First-principles data

rutile TiO2 with 1 Nd for Ti and 1 interstitial H in 16 formula units, lowest arrangement found, stress-free, space group P1, the ideal rutile cell's axes a ≤ b, single domain at 0 K and fixed strain by r2SCAN+rVV10 with PBEsol's Born charges and ε∞ (remark: this method missed its lab check; the rutile cell is partly reconstructed; the rutile cell can't hold a distortion that may lower it; seems to include a switch that may be irreversible; the cell is polar, so this may be a frozen ferroelectric's response; undoped rutile TiO2 comes out much too soft) -> differential permittivity along c averaged over fields from −1 to +1 MV/cm 265, induced polarization P_ind at E = 1 MV/cm (along c, stiffer polarity) 14.54 μC cm⁻², stored energy density at 1 MV/cm along c (stiffer field polarity) 6.76 J/cm³, induced polarization P_ind at E = 1 MV/cm (along c, softer polarity) 32.24 μC cm⁻², electrostatic energy density stored under a field of 1 MV/cm applied in the softer sense of the c axis 12.70 J/cm³
anatase TiO2 with 1 La for Ti and 1 V for Ti in 16 formula units, lowest arrangement found, stress-free, space group P1, the ideal anatase cell's axes a ≤ b, single domain at 0 K and fixed strain by r2SCAN+rVV10 with PBEsol's Born charges and ε∞ (remark: this method missed its lab check; seems to include a switch that may be irreversible; the cell is polar, so this may be a frozen ferroelectric's response) -> ΔD/(ε_0 ΔE) along a between E = ±1 MV/cm 116, ΔP_a at E = 1 MV/cm (stiffer polarity) 9.46 μC cm⁻², energy-storage density W at E = 1 MV/cm (E ∥ a, stiffer sense) 3.01 J/cm³, induced polarization P_ind (1 MV/cm, E ∥ a, softer sense) 10.88 μC cm⁻², ESD at 1 MV/cm along a (softer bias polarity) 3.30 J/cm³
rutile TiO2 supercell (16 formula units) with 1 C substituting for Ti, stress-free, space group Cm, the ideal rutile cell's axes a ≤ b, single domain at 0 K and fixed strain by r2SCAN+rVV10 with PBEsol's Born charges and ε∞ (remark: this method missed its lab check; the cell is polar, so this may be a frozen ferroelectric's response; undoped rutile TiO2 comes out much too soft) -> differential permittivity along c averaged over fields from −1 to +1 MV/cm 153, induced polarization along c at 1 MV/cm 13.50 μC cm⁻², energy-storage density W at E = 1 MV/cm (E ∥ c) 5.98 J/cm³
(La, N) co-substituted perovskite SrZrO3 (1 La on Sr sites and 1 N on O sites per 8 formula units), stress-free Pm cell, most stable ordering found, pseudocubic frame with a ≤ b ≤ c, single-domain state at 0 K, strain held fixed by LDA (remark: not checked against measurements; the cell is polar, so this may be a frozen ferroelectric's response) -> differential permittivity along c averaged over fields from −1 to +1 MV/cm 38.4, induced polarization along c at 1 MV/cm 3.31 μC cm⁻², energy-storage density W at E = 1 MV/cm (E ∥ c) 1.65 J/cm³
anatase TiO2 with 4 V for Ti and 1 Ti vacancy in 12 formula units, lowest arrangement found, stress-free, space group P1, the ideal anatase cell's axes a ≤ b, single domain at 0 K and fixed strain by r2SCAN+rVV10 with PBEsol's Born charges and ε∞ (remark: this method missed its lab check; the cell is polar, so this may be a frozen ferroelectric's response) -> ΔD/(ε_0 ΔE) along a between E = ±1 MV/cm 63.3, ΔP_a at E = 1 MV/cm (stiffer polarity) 5.33 μC cm⁻², energy-storage density W at E = 1 MV/cm (E ∥ a, stiffer sense) 2.54 J/cm³, induced polarization P_ind (1 MV/cm, E ∥ a, softer sense) 5.70 μC cm⁻², ESD at 1 MV/cm along a (softer bias polarity) 2.73 J/cm³
TiO2 in the rutile structure with Ti partially replaced by Mg and Sb (1 and 2, respectively, in 16 formula units), most stable configuration found, fully relaxed cell, monoclinic Cm, parent rutile axes with a ≤ b, monodomain, constant strain, T = 0 K by r2SCAN+rVV10 with PBEsol's Born charges and ε∞ (remark: this method missed its lab check; the rutile cell can't hold a distortion that may lower it; functionals disagree on whether it's polar; the cell is polar, so this may be a frozen ferroelectric's response; its symmetry isn't settled; undoped rutile TiO2 comes out much too soft) -> differential permittivity along c averaged over fields from −1 to +1 MV/cm 228, induced polarization P_ind at E = 1 MV/cm (along c, stiffer polarity) 18.57 μC cm⁻², stored energy density at 1 MV/cm along c (stiffer field polarity) 6.72 J/cm³, induced polarization P_ind at E = 1 MV/cm (along c, softer polarity) 21.57 μC cm⁻², electrostatic energy density stored under a field of 1 MV/cm applied in the softer sense of the c axis 7.73 J/cm³
a (101) superlattice of rutile TiO2 and HfO2, 1 and 3 cation planes in turn, stress-free, space group Pc, the ideal rutile cell's axes, single domain at 0 K and fixed strain by r2SCAN+rVV10 with PBEsol's Born charges and ε∞ (remark: this method missed its lab check; the cell is polar, so this may be a frozen ferroelectric's response; undoped rutile TiO2 comes out much too soft) -> relative permittivity perpendicular to the layers, evaluated between ±1 MV/cm 33.0, induced dipole moment per unit volume perpendicular to the layers at 1 MV/cm 2.84 μC cm⁻², capacitive energy density with an electric field of 1 MV/cm across the layers 1.42 J/cm³
a (111) superlattice of perovskite CaTiO3 and CaHfO3, 3 and 1 cation planes in turn, stress-free, space group P21/c, pseudocubic axes a ≤ b ≤ c, single domain at 0 K and fixed strain by r2SCAN+rVV10 with PBEsol's Born charges and ε∞ (remark: this method missed its lab check; r2SCAN+rVV10 overestimates undoped CaTiO3's permittivity) -> relative permittivity perpendicular to the layers, evaluated between ±1 MV/cm 86.5, induced dipole moment per unit volume perpendicular to the layers at 1 MV/cm 7.57 μC cm⁻², capacitive energy density with an electric field of 1 MV/cm across the layers 3.70 J/cm³
perovskite KTaO3 with 4 Na for K in 8 formula units, one quasi-random cell, stress-free, space group Pmm2, pseudocubic axes a ≤ b ≤ c, single domain at 0 K and fixed strain by r2SCAN+rVV10 with PBEsol's Born charges and ε∞ (remark: this method missed its lab check; functionals give different space groups; the soft mode is very sensitive to the pseudopotentials) -> b-axis large-signal dielectric constant κ for a ±1 MV/cm field swing 187, field-induced polarization along b at 1 MV/cm 16.44 μC cm⁻², energy storage density at 1 MV/cm along b 5.51 J/cm³
KTaO3 with the perovskite structure, stress-free, space group Pm-3m, pseudocubic axes a ≤ b ≤ c, single domain at 0 K and fixed strain by LDA (remark: the same calculation in r2SCAN+rVV10 missed its lab check; the soft mode is very sensitive to the pseudopotentials) -> b-axis large-signal dielectric constant κ for a ±1 MV/cm field swing 121, field-induced polarization along b at 1 MV/cm 10.61 μC cm⁻², energy storage density at 1 MV/cm along b 4.67 J/cm³
(La + Cl)-doped rutile TiO2 (16-f.u. cell, 1 Ti replaced with La, 1 O replaced with Cl), most stable configuration found, fully relaxed cell, monoclinic Cm, parent rutile axes with a ≤ b, monodomain, constant strain, T = 0 K by r2SCAN+rVV10 with PBEsol's Born charges and ε∞ (remark: this method missed its lab check; the rutile cell can't hold a distortion that may lower it; functionals disagree on whether it's polar; the cell is polar, so this may be a frozen ferroelectric's response; its symmetry isn't settled; undoped rutile TiO2 comes out much too soft) -> b-axis large-signal dielectric constant κ for a ±1 MV/cm field swing 101, induced polarization ΔP_b at 1 MV/cm (E ∥ b, polarity with the weaker response) 8.81 μC cm⁻², energy stored per unit volume in a 1 MV/cm field along the stiffer of the ±b directions 3.58 J/cm³, change in polarization on applying 1 MV/cm along the softer of the ±b directions 8.98 μC cm⁻², energy storage density at 1 MV/cm along b, in the softer direction 3.74 J/cm³
perovskite superlattice with SrTiO3 and SrZrO3 layered parallel to the (110) plane, 1 and 3 cation planes in alternation, σ = 0 cell, space group P21, pc a ≤ b, monodomain, clamped, 0 K by LDA (remark: not checked against measurements; the cell is polar, so this may be a frozen ferroelectric's response; omits the quantum motion that keeps real SrTiO3 non-polar) -> relative permittivity perpendicular to the layers, evaluated between ±1 MV/cm 42.6, induced dipole moment per unit volume perpendicular to the layers at 1 MV/cm 3.68 μC cm⁻², capacitive energy density with an electric field of 1 MV/cm across the layers 1.82 J/cm³